Computed values

Within SOGGA, rhombohedral copper sulfide CuS2 (R-3m) is found to have a density of states N(E) averaged over approximately EF ± 0.2 eV of 0.418 states/eV per atom and a mean carrier speed at the Fermi energy of 6.236 10⁵ m/s.
Within LDA, a (0001) slab of Ag-Cu compound Ag4Cu (roughly 11 Å in thickness, a {111} face of the cubic parent, outermost silver substituted with gold) is found to have a density of states N(E) averaged over approximately EF ± 0.2 eV of 0.294 states/eV per atom.
The (110) surface of Ti2PdCu2 (P4/nmm) (9.0 Å film) was studied in r2SCAN, where its density of states N(E) averaged over approximately EF ± 0.2 eV equals 0.649 states/eV per atom.
Within LDA, the (100) surface plane of orthorhombic hafnium tantalum molybdenum silicide Hf2TaMoSi2 (Pmn21) (5.3 Å thin film) is found to have a density of states N(E) averaged over approximately EF ± 0.2 eV of 0.896 states/eV per atom.